Computed values

TcCr$_2$S$_4$ [C2/m] / r²SCAN / shear modulus: 71 GPa / Young's modulus: 170 GPa
GaNi$_2$Dy$_6$ [Immm] / r²SCAN / shear modulus: 25 GPa / Young's modulus: 66 GPa
sodium ethanedioate (Na$_2$C$_2$O$_4$) [P2$_1$/c] / r²SCAN / shear modulus: 20 GPa / Young's modulus: 52 GPa
NaSb [P2$_1$/c] / r²SCAN / shear modulus: 11 GPa / Young's modulus: 28 GPa
BaBeSiO4 [Cm] / r²SCAN / shear modulus: 34 GPa / Young's modulus: 91 GPa
wurtzite mercury(II) telluride / r2SCAN+rVV10 / shear modulus: 13 GPa / Young's modulus: 35 GPa; vs experiment: HgTe (F-43m): shear modulus = 14.6 GPa (290 K, Hill average from single-crystal stiffnesses), Young's modulus = 39.4 GPa (290 K, Hill average from single-crystal stiffnesses)
half-Heusler NiMgSb / GGA-PBEsol / shear modulus: 49 GPa / Young's modulus: 125 GPa
AlMoO3 [P21/m] / r²SCAN / shear modulus: 81 GPa / Young's modulus: 204 GPa
ScNi6Ge6 [P6/mmm] / r²SCAN / shear modulus: 76 GPa / Young's modulus: 196 GPa
AuCu3-type In$_3$Sc / r2SCAN+rVV10 / shear modulus: 25 GPa / Young's modulus: 68 GPa
Ni$_2$La$_2$O$_5$ [C2/c] / r2SCAN+U / shear modulus: 41 GPa / Young's modulus: 111 GPa
2H-cadmium diiodide [P$\bar{3}$m1] / r2SCAN+rVV10 / shear modulus: 9 GPa / Young's modulus: 24 GPa; vs experiment: shear modulus = 8.51 GPa (CdI2 type, 298 K, Hill average from single-crystal constants, Brillouin scattering)
Zr$_3$C$_2$S [P6$_3$/mmc] / r²SCAN / shear modulus: 130 GPa / Young's modulus: 318 GPa
La$_2$CaSb$_2$ [I4/mmm] / r2SCAN+rVV10 / shear modulus: 23 GPa / Young's modulus: 59 GPa
ZnTi$_4$N$_2$ [Cmcm] / r²SCAN / shear modulus: 124 GPa / Young's modulus: 307 GPa
Ba4In2O [I41/amd] / r²SCAN / shear modulus: 18 GPa / Young's modulus: 45 GPa